First-principles data

compound  space group  system  theory  Au quadrupole splitting [mm/s]  Vzz(Au) [×10²¹ V/m²]  asymmetry parameter η of the Au EFG tensor
BaMgAu₂Al intermetallic  I4̄m2  197Au Mössbauer effect  r²SCAN  1.94  18.0  0.31